{"compound": "ZrTa2Mn9", "space_group": "R-3m", "method": "DFT-r2SCAN", "remark": "metallic, and in good metals electrons carry most of the heat", "Pugh's ratio B/G": 1.03, "compressional wave velocity [km/s]": 4.78, "transverse sound velocity [km/s]": 3.11, "average acoustic velocity [km/s]": 3.41, "ΘD [K]": 415, "theoretical minimum κL [W/(m·K)]": 1.0}
{"compound": "Mg2Ag2Zn3", "space_group": "C2/m, no. 12", "method": "DFT-r2SCAN", "remark": "metallic, and in good metals electrons carry most of the heat", "Pugh's ratio B/G": 2.95, "compressional wave velocity [km/s]": 4.02, "transverse sound velocity [km/s]": 1.94, "average acoustic velocity [km/s]": 2.18, "ΘD [K]": 251, "theoretical minimum κL [W/(m·K)]": 0.66}